Simulation summary

[r²SCAN+rVV10//rev-vdW-DF2] the sublimation Mo2O2Cl8(s) → Mo2O2Cl8(g), molecular crystal, space group P-1, 1 formula unit per primitive cell (remark: the same calculation in rev-vdW-DF2 missed its lab check on differences between like compounds): static sublimation energy (no vibrations) = 116.3 kJ/mol, sublimation enthalpy at 298 K = 111.4 kJ/mol